Simulation summary

compound; space group; case; functional; remark; volume [Å³ per atom]
SiSSe; P21/c; +2% [001] uniaxial strain; PET-OMAD-S+D3(BJ) (machine-learned potential); -; 23
Sc2N3; P-3m1; -; OFR2; -; 12
YAu4Mg2; I4/mmm; -; DFT (PBEsol); -; 19
TiFeSe2F2; Pm; -; rev-vdW-DF2; -; 17
NaCd2InS4; Fmm2; -; DFT (PBEsol); -; 25
Cs2InCl5; P4/mmm; -0.5% [100] uniaxial strain; DFT (PBEsol); -; 35
BaCo2Ge; P63/mmc; at 1.5 GPa; SevenNet-l3i5 (machine-learned potential); -; 20
TeSe; P1; +0.5% [100] uniaxial strain; rev-vdW-DF2; doubtful: it relaxed to a cell whose proportions differ from the given one's by over 8%; 29
SrLaZn2Si2; P-3m1; +1.5% biaxial strain in the (0001) plane; BLYP; -; 25
VCrB2; P-1; -; DFT (PBEsol); -; 8
NiRhAl4; P3m1; -; MS-B86bl; -; 14
Hf4BC3; Pm-3m; +0.8% uniaxial strain along [111]; DFT (PBEsol); -; 13
W2Se3I2Br2; P1; -; rev-vdW-DF2; -; 30
AuNi2InSb; P3m1; -; mBEEF; -; 17
In5Ga3Te4Se4; P3m1; -; HSE06+D3; -; 31
YTeSe2O; P4/nmm; -; MACE-MPA-0 (machine-learned potential); -; 23